First-principles data

r2SCAN+rVV10//rev-vdW-DF2 predicts that TaF<sub>5</sub> adsorbed on the Si-terminated TaSi<sub>2</sub>(10-12) surface (remark: the same calculation in rev-vdW-DF2 missed its lab check) has an adsorption energy (negative if bound) of -0.92 eV and a formation energy (against Ta(s), HF(g) and H2(g)) of -6.54 eV.